First-principles data

According to r2SCAN, an O atom (bonded to 1 In, 1 Ga and 1 Zn; 2.52 Å from the defect) at interstitial H (charge -1; as H on metal; nearest metals In at 1.8 Å, Zn at 2.0 Å, Zn at 2.5 Å, Ga at 3.2 Å and Zn at 3.2 Å) in a-InGaZnO4 (cooling rate 270 K/ps) (remark: not checked against measurements; a learned potential made the glass; usually not the lowest form at this charge; includes a lasting rearrangement of the glass; without the cell's charged background, about 0.2 eV higher per unit of positive charge; with the core hole its sign may differ) has an O 1s binding energy shift in the initial-state approximation, relative to the O mean in the pristine film of 0.06 eV and an O 1s binding energy shift in the initial-state approximation, relative to the same atom without the defect of 0.07 eV.